DFT results

Within r²SCAN, Hf2Ga3Al3 [Pmmm, orthorhombic] is found to have an interband imaginary permittivity ε″ at 3 eV of 19 and an interband imaginary permittivity ε″ at 5 eV of 13.

DyPtP [P-6m2, hexagonal] was studied in r²SCAN, where its interband imaginary permittivity ε″ at 0.5 eV equals 15, its interband imaginary permittivity ε″ at 0.75 eV equals 21, its interband imaginary permittivity ε″ at 1 eV equals 12, its interband imaginary permittivity ε″ at 1.25 eV equals 5.4, its interband imaginary permittivity ε″ at 1.5 eV equals 13 and its interband imaginary permittivity ε″ at 2 eV equals 13.

Within r²SCAN, TiRuPdAl [P4mm] is found to have an interband imaginary permittivity ε″ at 3 eV of 23 and an interband imaginary permittivity ε″ at 5 eV of 12.

Within r²SCAN, Hf2ZrTiN [P4/mmm] is found to have an interband imaginary permittivity ε″ at 3 eV of 15 and an interband imaginary permittivity ε″ at 5 eV of 8.4.

YSi3 [I4/mmm, tetragonal] was studied in r²SCAN, where its interband imaginary permittivity ε″ at 3 eV equals 25 and its interband imaginary permittivity ε″ at 5 eV equals 8.7.

Within r²SCAN, Pt2RhIn [I4/mmm] is found to have an interband imaginary permittivity ε″ at 3 eV of 14 and an interband imaginary permittivity ε″ at 5 eV of 6.0.

Within r²SCAN, LaMg5Ga2 [Immm, orthorhombic] is found to have an interband imaginary permittivity ε″ at 3 eV of 12 and an interband imaginary permittivity ε″ at 5 eV of 3.0.

Within r²SCAN, PbPd2O4 [I41/a] is found to have an interband imaginary permittivity ε″ at 0.5 eV of 2.9, an interband imaginary permittivity ε″ at 0.75 eV of 1.9, an interband imaginary permittivity ε″ at 1 eV of 3.6, an interband imaginary permittivity ε″ at 1.25 eV of 4.1, an interband imaginary permittivity ε″ at 1.5 eV of 11 and an interband imaginary permittivity ε″ at 2 eV of 13.

Within r²SCAN, Hf2FeRh [P4/mmm, tetragonal] is found to have an interband imaginary permittivity ε″ at 3 eV of 16 and an interband imaginary permittivity ε″ at 5 eV of 12.

Within r²SCAN, La3HfP5 [P6_3/mcm, hexagonal] is found to have an interband imaginary permittivity ε″ at 3 eV of 14 and an interband imaginary permittivity ε″ at 5 eV of 11.

Ti4TaB6 [Cmmm, orthorhombic] was studied in r²SCAN, where its interband imaginary permittivity ε″ at 3 eV equals 16 and its interband imaginary permittivity ε″ at 5 eV equals 8.9.

In2GaF8 [C2/m] was studied in r²SCAN, where its interband imaginary permittivity ε″ at 3 eV equals 0.27 and its interband imaginary permittivity ε″ at 5 eV equals 0.15.

Li2Ti2RhIrGa2 [P-4m2, tetragonal] was studied in r²SCAN, where its interband imaginary permittivity ε″ at 3 eV equals 11 and its interband imaginary permittivity ε″ at 5 eV equals 9.1.

Within r²SCAN, La3Ir2Pt2Si4 [Immm] is found to have an interband imaginary permittivity ε″ at 3 eV of 12 and an interband imaginary permittivity ε″ at 5 eV of 8.9.

Cu5Au4Zn [C2/m] was studied in r²SCAN, where its interband imaginary permittivity ε″ at 3 eV equals 7.9 and its interband imaginary permittivity ε″ at 5 eV equals 4.8.

Sc8C4O [R-3m, rhombohedral] was studied in r²SCAN, where its interband imaginary permittivity ε″ at 3 eV equals 6.3 and its interband imaginary permittivity ε″ at 5 eV equals 7.1.

Within r²SCAN, La3Pt6Zn2 [Im-3m, cubic] is found to have an interband imaginary permittivity ε″ at 0.5 eV of 60, an interband imaginary permittivity ε″ at 0.75 eV of 49, an interband imaginary permittivity ε″ at 1 eV of 35, an interband imaginary permittivity ε″ at 1.25 eV of 29, an interband imaginary permittivity ε″ at 1.5 eV of 24 and an interband imaginary permittivity ε″ at 2 eV of 17.

Within r²SCAN, TiPt12Zn3 [P4/mmm, tetragonal] is found to have an interband imaginary permittivity ε″ at 3 eV of 17 and an interband imaginary permittivity ε″ at 5 eV of 5.1.

Within r²SCAN, BaPtGa3 [Cmcm] is found to have an interband imaginary permittivity ε″ at 0.5 eV of 88, an interband imaginary permittivity ε″ at 0.75 eV of 57, an interband imaginary permittivity ε″ at 1 eV of 36, an interband imaginary permittivity ε″ at 1.25 eV of 29, an interband imaginary permittivity ε″ at 1.5 eV of 23 and an interband imaginary permittivity ε″ at 2 eV of 15.

InSnBi2 [P4/mmm, tetragonal] was studied in r2SCAN+rVV10, where its interband imaginary permittivity ε″ at 0.5 eV equals 124, its interband imaginary permittivity ε″ at 0.75 eV equals 62, its interband imaginary permittivity ε″ at 1 eV equals 39, its interband imaginary permittivity ε″ at 1.25 eV equals 39, its interband imaginary permittivity ε″ at 1.5 eV equals 35 and its interband imaginary permittivity ε″ at 2 eV equals 24.

Ta4W3 [I4/mmm, tetragonal] was studied in r²SCAN, where its interband imaginary permittivity ε″ at 3 eV equals 18 and its interband imaginary permittivity ε″ at 5 eV equals 17.

Within r²SCAN, Pd7In5 [C2/m, monoclinic] is found to have an interband imaginary permittivity ε″ at 0.5 eV of 57, an interband imaginary permittivity ε″ at 0.75 eV of 26, an interband imaginary permittivity ε″ at 1 eV of 23, an interband imaginary permittivity ε″ at 1.25 eV of 18, an interband imaginary permittivity ε″ at 1.5 eV of 15 and an interband imaginary permittivity ε″ at 2 eV of 9.2.

Within r²SCAN, CaLaB12 [Fm-3m, cubic] is found to have an interband imaginary permittivity ε″ at 0.5 eV of 35, an interband imaginary permittivity ε″ at 0.75 eV of 6.1, an interband imaginary permittivity ε″ at 1 eV of 2.1, an interband imaginary permittivity ε″ at 1.25 eV of 1.1, an interband imaginary permittivity ε″ at 1.5 eV of 0.67 and an interband imaginary permittivity ε″ at 2 eV of 0.71.

Ca3Au2Sn4 [C2/m] was studied in r²SCAN, where its interband imaginary permittivity ε″ at 3 eV equals 13 and its interband imaginary permittivity ε″ at 5 eV equals 5.3.